CsK2BiF6 (R3) (P = 3 GPa) was studied in r2SCAN meta-GGA, where its change in volume equals -11.49 %.

Within DFT (PBEsol), GaAlN2 (P3m1) (at 12 GPa) is found to have a change in volume of -5.327 %.

Within HSE06 hybrid DFT, Cd3Zn3SeTe5 (P3m1) (at 1.5 GPa) is found to have a change in volume of -3.168 %.

Within r2SCAN meta-GGA, ilmenite-type zinc metasilicate (P = 2.5 GPa) is found to have a change in volume of -1.145 %.

Within r2SCAN meta-GGA, Zn2SiO4 (I-42d) (at 6 GPa) is found to have a change in volume of -3.752 %.

TiSnPtSe6 (P312) (at 6 GPa) was studied in r2SCAN+rVV10, where its change in volume equals -12.56 %.

SrBi2O6 (P-31m) (P = 6 GPa) was studied in r2SCAN meta-GGA, where its change in volume equals -6.772 %.

CaIn2SnO6 (R3) (P = 12 GPa) was studied in HSE06 hybrid DFT, where its change in volume equals -6.440 %.

Within r2SCAN meta-GGA, barium zinc oxide (Cmcm) (P = 5 GPa) is found to have a change in volume of -4.373 %.

Within r2SCAN meta-GGA, NbRuNiAl (I-4m2) (P = 4 GPa) is found to have a change in volume of -1.782 %.

GaAlB3N5 (R3m) (P = 10 GPa) was studied in r2SCAN meta-GGA, where its change in volume equals -3.356 %.

Ge4SF6 (R3) (P = 1.5 GPa) was studied in r2SCAN+D3(BJ), where its change in volume equals -7.853 %.

TaVCu6Zn4 (I4/mmm) (P = 10 GPa) was studied in r2SCAN meta-GGA, where its change in volume equals -5.674 %.

Within r2SCAN meta-GGA, Zn2SSe (P3m1) (at 2 GPa) is found to have a change in volume of -2.599 %.

Within r2SCAN meta-GGA, VPdNi2Ge2 (P4mm) (P = 5 GPa) is found to have a change in volume of -2.599 %.

Within r2SCAN meta-GGA, GaAlSb2 (R3m) (at 1 GPa) is found to have a change in volume of -1.739 %.

ordered AlP0.5Sb0.5 (P3m1) (P = 2 GPa) was studied in r2SCAN meta-GGA, where its change in volume equals -2.725 %.

AlB2N3 (P63mc) (at 12 GPa) was studied in r2SCAN meta-GGA, where its change in volume equals -3.735 %.

Ge2SiC (P-4m2) (at 3 GPa) was studied in r2SCAN meta-GGA, where its change in volume equals -2.447 %.

Within DFT (PBEsol), LiCu2Si (Fm-3m) (P = 5 GPa) (remark: doubtful) is found to have a change in volume of -3.814 %.

Within r2SCAN meta-GGA, CsZn4BiAs2 (P4/mmm) (P = 1 GPa) is found to have a change in volume of -2.795 %.

Sc2AuIn (P4/mmm) (P = 1 GPa) was studied in r2SCAN meta-GGA, where its change in volume equals -1.108 %.

In4GaP3Sb2 (R3m) (P = 8 GPa) was studied in r2SCAN meta-GGA, where its change in volume equals -10.53 %.

Within r2SCAN+D3(BJ), Tl2Ga2S3Te (P3m1) (P = 0.5 GPa) is found to have a change in volume of -1.711 %.